{"formula": "vanadium-on-zirconium defect in a suspended monolayer of 1T-ZrS2", "xc": "HSE06", "remark": "a hybrid suits the metal reservoir poorly; a lower bound, as the guest's own compounds aren't counted; not checked against measurements", "formation energy of the neutral defect under Zr-rich conditions, with μ_V referenced to bcc V [eV]": 2.62, "formation energy of the neutral defect under S-rich conditions, with μ_V referenced to bcc V [eV]": -2.67}
{"formula": "(101) surface of α-cristobalite SiO2 with 4.9 single Si-OH groups per nm²", "case": "reaction O-H* + MoOCl4 → O-MoCl4(OH)*, cell footprint 1.63 nm², gas pressure set to 10 Pa", "xc": "transition-state theory on ωB97M-V//r2SCAN+rVV10", "remark": "r2SCAN+rVV10 missed its lab check on sticking probabilities; a higher saddle may lie on the way; the product can fall back, so it assumes a further step that takes 1 s; with estimated vibrations", "log10 of the net turnover frequency in s⁻¹ at 150 °C, neglecting competing reactions": -12.6, "log10 of the net turnover frequency in s⁻¹ at 250 °C, neglecting competing reactions": -12.8, "log10 of the net turnover frequency in s⁻¹ at 350 °C, neglecting competing reactions": -12.9, "log10 of the net turnover frequency in s⁻¹ at 450 °C, neglecting competing reactions": -13.0}
{"formula": "Al(CH3)2* + Ti(CH3)Cl3* ⟶ Al(CH3)2Cl* + Ti(CH3)Cl2* step at the Al-terminated γ-TiAl (110) slab", "xc": "r2SCAN+rVV10//rev-vdW-DF2", "remark": "the same calculation in rev-vdW-DF2 missed its lab check; the energy of spin polarization is rev-vdW-DF2's; only an estimate, as no saddle converged; the slab's lower magnetic state isn't used", "activation energy relative to the separately adsorbed reactants [eV]": 0.40}
{"formula": "La/Sc co-doped HfO2 (3.12/3.12 cat.%, antipolar o-phase, Pbca) with 1.56% of its O sites vacant for charge balance", "case": "fully relaxed, single Hf30LaScO63 SQS", "xc": "LDA", "remark": "not checked against measurements", "calculated Eg (counting any defect levels) [eV]": 3.62}